DFT results

chalcopyrite magnesium silicon diphosphide (I-42d), neutral magnesium vacancy (V_Mg), 32-atom cell by DFT-PBE (remark: doubtful: the moment doesn't fit the electron count, so bands are partly filled on this k-mesh) -> net magnetic moment of the simulation cell (spin only) 1.183 μ_B, maximum local spin moment 0.117 μ_B
AlBP2 (C2/m), germanium substituting for phosphorus (Ge_P) (next to 1 B), 6.25% Ge by DFT-PBEsol -> D(E) averaged from about 0.4 eV below to about 0.4 eV above EF 0.118 states/eV per atom
InGa4P5 (Cm), (010) surface, 3.9 Å film by DFT (LDA) -> electron affinity χ 3.95 eV
1T-NbS2 (P-3m1), neutral S vacancy, under +1% of biaxial strain in the (0001) plane, 27-atom cell, Nb-rich by PET-OMat-S (machine-learned potential) (remark: doubtful: it includes the strain energy of another functional's geometry) -> E_form 0.20 eV
SnGeSi14 (Cm), neutral silicon vacancy (V_Si) (site 10 of 10), 32-atom cell, from the pure elements by DFT-PBEsol -> E_form 1.84 eV
tetragonal zirconium(IV) oxide, scandium substituting for zirconium (Sc_Zr), 1 in 8 by DFT-PBE -> unit-cell edge length a 3.639 Å, lattice parameter c 5.228 Å, average distance from the impurity site to the 4 nearest atoms 2.100 Å, atomic volume change ΔΩ/Ω0 -0.104 %
GeSi2N4 (P21/m), (010) surface, 4.4 Å film by HSE06@PBE -> calculated E_gap 1.94 eV
Cu3Ni2 (R-3m) by DFT-r2SCAN -> D(E) averaged from about 0.4 eV below to about 0.4 eV above EF 0.747 states/eV per atom, spin polarisation of the electronic states near the Fermi level -37.62 %
NiCo2Si6 (Immm), neutral silicon vacancy (V_Si) (4-fold site), 36-atom cell by DFT-PBE -> D(E) averaged from about 0.4 eV below to about 0.4 eV above EF 0.321 states/eV per atom
Cd4SSeTe2 (Pmm2) by LAK -> electron band mass 0.13 m_e
Ta3S2 (Aem2), tungsten substituting for tantalum (W_Ta) (site 4 of 4), 1 in 24 by DFT (LDA) -> calculated E_gap (HOMO-LUMO) 0.000 eV
Ga4TeSeS2 (Cm) by HSE06@PBE -> calculated E_gap 1.70 eV